First-principles data

* Re1 Ta2 W2 (I4/mmm): PBEsol E_f -0.25 eV/atom
* Er2 Ir1 Ru1 (Fm-3m): r2SCAN E_f -0.76 eV/atom
* L12 TiNi3 (Pm-3m): r2SCAN E_f -0.45 eV/atom; vs measured: TiNi3 (D024, P63/mmc): formation enthalpy -140 kJ/mol
* Mg1 S2 (Pa-3): r2SCAN E_f -1.11 eV/atom